{"compound": "La3SnO", "space_group": "Pm-3m", "method": "r2SCAN, with independent particles", "film's extinction coefficient k at 193 nm": 1.75, "film's refractive index n at 193 nm": 0.92, "thickness for an optical density of 3 at 193 nm [nm]": 65}
{"compound": "Al₂S₅Zn₂", "space_group": "P2₁, No. 4", "method": "r2SCAN+rVV10 with the gap of HSE06, with independent particles", "film's extinction coefficient k at 193 nm": 1.38, "film's refractive index n at 193 nm": 3.15}
{"compound": "Ga₅Ge", "space_group": "Cmmm, No. 65", "method": "r2SCAN, with independent particles", "film's extinction coefficient k at 193 nm": 2.27, "film's refractive index n at 193 nm": 0.15}
{"compound": "Ruddlesden–Popper Ba₃O₇Zr₂", "method": "r2SCAN with the gap of HSE06, with independent particles", "film's extinction coefficient k at 193 nm": 0.61, "film's refractive index n at 193 nm": 2.69}
{"compound": "O3-CrLiO₂", "method": "r2SCAN+U with the gap of HSE06, with independent particles", "film's extinction coefficient k at 193 nm": 0.29, "film's refractive index n at 193 nm": 2.47}
{"compound": "CsCl-type MgRh", "space_group": "Pm-3m", "method": "r2SCAN, with independent particles", "film's extinction coefficient k at 193 nm": 1.34, "film's refractive index n at 193 nm": 1.00}
{"compound": "RuSn₂Tm₂", "space_group": "C2/m, No. 12", "method": "r2SCAN+rVV10, with independent particles", "film's extinction coefficient k at 193 nm": 2.15, "film's refractive index n at 193 nm": 1.67}
{"compound": "2H-MoTe₂", "method": "r2SCAN+rVV10 with the gap of HSE06, with independent particles", "film's extinction coefficient k at 193 nm": 2.01, "film's refractive index n at 193 nm": 1.30}
{"compound": "Al₆Fe₅Mn", "space_group": "Cmmm, No. 65", "method": "r2SCAN, with independent particles", "film's extinction coefficient k at 193 nm": 2.53, "film's refractive index n at 193 nm": 1.64, "thickness for an optical density of 3 at 193 nm [nm]": 42}
{"compound": "Ca3Al4O9", "space_group": "Cmm2", "method": "r2SCAN with the gap of HSE06, with independent particles", "film's extinction coefficient k at 193 nm": 0.06, "film's refractive index n at 193 nm": 1.97}
{"compound": "MgIrIn5", "space_group": "P4/mmm", "method": "r2SCAN, with independent particles", "film's extinction coefficient k at 193 nm": 1.85, "film's refractive index n at 193 nm": 0.67}
{"compound": "MnO₆Sn₂", "space_group": "P4₂/mnm, No. 136", "method": "r2SCAN+U with the gap of HSE06, with independent particles", "film's extinction coefficient k at 193 nm": 1.12, "film's refractive index n at 193 nm": 1.87}
{"compound": "LiO₄ScSi", "space_group": "Pnma, No. 62", "method": "r2SCAN with the gap of HSE06, with independent particles", "film's extinction coefficient k at 193 nm": 0.00, "film's refractive index n at 193 nm": 2.07}
{"compound": "Nd2SiP", "space_group": "Cmcm", "method": "r2SCAN+rVV10, with independent particles", "film's extinction coefficient k at 193 nm": 2.11, "film's refractive index n at 193 nm": 1.72}
{"compound": "Pd₃Sn₅Y₂", "space_group": "Cmc2₁, No. 36", "method": "r2SCAN, with independent particles", "film's extinction coefficient k at 193 nm": 2.15, "film's refractive index n at 193 nm": 1.30}
{"compound": "Cu₂Hf₃Ir", "space_group": "P3̄m1, No. 164", "method": "r2SCAN, with independent particles", "film's extinction coefficient k at 193 nm": 2.51, "film's refractive index n at 193 nm": 1.96, "thickness for an optical density of 3 at 193 nm [nm]": 42}